First-principles data

a Si dangling bond (backed by two O and one Si) near the interface of SiO2 on Si0.75Ge0.25(110) strained to Si, 1.4 Å into the amorphous SiO2 from interface 1, total charge 0, reaction: Si• + NH3 → Si-NH2 + H; RPBE + transition-state theory with a kT/h prefactor (remark: one path at one site in one model; the bonds that change differ from those named; the released atom ends up bonded, not free; only one step of a longer route, starting from an intermediate; not checked against measurements); base-10 logarithm of the reverse rate constant (s⁻¹) including zero-point energy at 125 °C: 6.7; base-10 logarithm of the reverse rate constant (s⁻¹) including zero-point energy at 400 °C: 9.5
dangling bond of O3≡Si• type near the SiO₂/Si₀.₅Ge₀.₅(001) interface (Si₀.₅Ge₀.₅ strained to Si), 3.6 Å into the amorphous SiO2 from interface 2, total charge 0, reaction: Si-H + HCl → Si-Cl + H2; RPBE + transition-state theory with a kT/h prefactor (remark: one path at one site in one model; the products have a lower arrangement; not checked against measurements); base-10 logarithm of the reverse rate constant (s⁻¹) including zero-point energy at 125 °C: -10.4; base-10 logarithm of the reverse rate constant (s⁻¹) including zero-point energy at 400 °C: -0.7